Computed values

the (1 1 -2) monoclinic CoBaO2 surface (space group C2) was studied in r2SCAN meta-GGA (remark: perhaps lowered by a distortion), where its surface formation energy equals 0.8 J/m2. monoclinic Ta6IrNi11Te12 (space group Cm) was studied in r²SCAN+rVV10, where its volume equals 20 Å^3/atom.